Simulation summary

When rock-salt SnSb (cell and coordinates from the r²SCAN meta-GGA) is calculated with LAK (remark: without dispersion, so weakly bound layers or chains may lie too far apart), the areal ballistic conductance for transport normal to the (001) plane is 0.640 ×10¹⁵ S/m², the areal ballistic conductance for transport normal to the (110) plane is 0.742 ×10¹⁵ S/m² and the areal ballistic conductance for transport normal to the (111) plane is 0.797 ×10¹⁵ S/m².
When gaseous Ge(allyl)Cl3 (name: (allyl)trichlorogermane) is calculated with ωB97M-V//ωB97X-D3(BJ), the C 2p contribution to the orbital from which the electron is removed in vertical ionisation is 81 %, the Cl 3p contribution to the orbital from which the electron is removed in vertical ionisation is 9 % and the r_rms of the orbital vacated on vertical ionisation is 2.0 Å.
When Cl occupying the oxygen site in underdense a-InGaZnO4 (ρ = 5.24 g cm⁻³) (O site, originally CN = 3 with r(O–Ga) = 1.84, 1.84 Å and r(O–Zn) = 2.04 Å) is calculated with HISS (remark: a learned potential made the glass; not checked against measurements; one site in one model), the E_CBM - E(+1/−1) is -0.48 eV.
When the gas-phase dissociation Ru(OH) → Ru + OH is calculated with CCSD(T)//ωB97X-D3(BJ) (remark: not checked against measurements; an atom's spin-orbit lowering may be too small), the bond strength (BDE, 0 K) is 3.26 eV.